DFT results

With r²SCAN, we obtain for Th at the Ir/TiN coincidence phase boundary with (111) planes facing each other and N-terminated TiN (most stable site, solute coverage 1 atom per 1.02 nm², 16:13 coincidence cell, 13.9° rotation, TiN strained 0.8% and 0.8%) (remark: an idealized interface, with no sites tried inside the TiN) a smallest Th-N spacing around the Th solute of 2.25 Å, a smallest Th-Ir spacing around the Th solute of 2.79 Å, a smallest Th-Ti spacing around the Th solute of 3.01 Å, a net Bader charge of the Th solute of 2.22 e and a V_Voronoi of the Th solute of 18.9 Å3.
Calculations on Th at the coincidence interface of Ir(111) with N-terminated wurtzite AlN(000-1) (most stable site, one solute atom per 0.77 nm², matched at 4:3 surface cells, rotated by 30°, AlN strained by 1% and 1%) with r²SCAN (remark: an idealized interface, with no sites tried inside the AlN) yield a smallest Th-N spacing around the Th solute of 2.30 Å, a smallest Th-Ir spacing around the Th solute of 2.73 Å, a smallest Th-Al spacing around the Th solute of 2.78 Å, a net Bader charge of the Th solute of 2.05 e and a V_Voronoi of the Th solute of 18.4 Å3.